Calculated properties

Bi2NiTi4 (I4/mcm) by r2SCAN+rVV10 => D_calc 8.27 g/cm3, E_compound − E_competing phases -52 meV per atom, E_coh 4.59 eV atom⁻¹, density of states at the Fermi level 0.42 per eV per atom